Simulation summary

We ran VASP (PBE, half hole) on NC–Si–S–Si–F dimers at +2% strain and found that its shift of the nitrogen 1s core level is -1.20 eV and its Si(2p) core-electron binding energy shift at the right atom is 1.31 eV.
When HfTi4Te4 (I4/m, #87) is calculated with r²SCAN, the volume is 22 Å^3/atom.
We ran r²SCAN on the (1 0 1) facet of Sr2Pd2Al (Fdd2, #43) and found that its surface formation energy is 0.8 J/m2.
We ran HSE06 on TlBiO2 (I-4, #82) and found that its calculated smallest direct band-gap energy E_g,dir is 2.96 eV.